Computed values

DFT-PBEsol predicts that a neutral vacancy on the Al sublattice (next to 4 P) in Al3As2Ga3P4 (space group P-4m2, No. 115) (24-atom supercell, elemental reference states) has a formation energy of 4.82 eV.
r2SCAN+rVV10 gives the lithium niobium iron oxide Li4NbFe3O12 (space group P2, No. 3) (remark: not the ground state) a largest spin moment on one atom of 2.360 μB.
N12-SX predicts that the lithium scandium rhodium antimonide LiScRhSb (space group F-43m, No. 216) has a computed widest gap near the Fermi level of 1.431 eV and a computed gap between filled and empty levels of 1.431 eV.
DFT-PBEsol predicts that the (001) Ag2GeK2Se4 surface (space group Fddd, No. 70) (10.7 Å slab) has an ionization potential of 4.72 eV.
DFT-r2SCAN gives a (110) slab of La5Zn4Al intermetallic (space group P4/mmm, No. 123) (10.4 Å slab) a density of states within about 0.2 eV of the Fermi level of 0.899 states/eV per atom.
DFT (LDA) predicts that the magnesium palladium arsenide Mg2Pd3As2 (space group C2/m, No. 12) (remark: doubtful: it includes the strain energy of another functional's geometry) has a formation energy of -0.55 eV per atom.
HISS predicts that a (100) slab of SrMg2Ag4 intermetallic (space group I4/mmm, No. 139) (14.3 Å slab) has a computed band gap of 0.00 eV.
DFT-PBEsol gives a neutral B-on-Co antisite defect (4-fold site) in B2Co5Si (space group Fmmm, No. 69) (supercell of 32 atoms) (remark: doubtful: it relaxed to a cell whose proportions differ from the given one's by over 8%) a density of states within about 0.4 eV of the Fermi level of 0.857 states/eV per atom, a spin polarisation near the Fermi level of -12.29 %, a net spin moment of the cell of 3.892 μB and a largest spin moment on one atom of 0.799 μB.
r2SCAN-L gives La3YZn3Ga intermetallic (space group R3m, No. 160) (remark: doubtful: it includes the strain energy of another functional's geometry) a formation energy of -0.40 eV per atom.
optB86b-vdW predicts that BiSe4Te (space group P2/m, No. 10) has a density of states within about 0.2 eV of the Fermi level of 0.512 states/eV per atom.
OFR2 predicts that the yttrium tantalum niobium oxide Y6TaNbO14 (space group C2, No. 5) has a hole mass (harmonic mean over directions) of 1.875 m_e and an energy of mixing from Y3TaO7 and Y3NbO7 in the C2221 structure of -0.009 meV/atom.
PET-OMat-S (machine-learned potential) predicts that a (10-10) slab of Y4Ag2ZnAl intermetallic (space group R-3m, No. 166) (4.4 Å slab) has a surface energy of 1.03 J/m².
DFT-r2SCAN predicts that Ir substituting for Pt in WPt2 intermetallic (space group Immm, No. 71) (substitution level 1/18) has a lattice constant a of 2.770 Å, a lattice constant b of 3.947 Å, a lattice constant c of 8.310 Å, a mean distance from the doped site to its 12 nearest neighbours of 2.765 Å and a change in volume per atom of -0.167 %.
DFT-PBEsol predicts that a neutral vacancy on the La sublattice in lanthanum manganese platinum silicide La2MnPt4Si3 (space group P-4m2, No. 115) (supercell of 30 atoms) (remark: not the ground state) has a mean outward shift of the defect site's first shell of neighbours of -0.026 Å and a largest shift of a host atom of 0.125 Å.
r2SCAN+D3(BJ) predicts that Mg substituting for Be in beryllium cadmium tin arsenide BeCdSn2As4 (space group I-42m, No. 121) (substitution level 1/5) has a substitution energy of -0.38 eV.
DFT-HSE06 gives the (010) CFe2Sc2Sn2 surface (space group C2/m, No. 12) (8.4 Å slab) (remark: doubtful: it includes the strain energy of another functional's geometry) a surface energy of 1.56 J/m².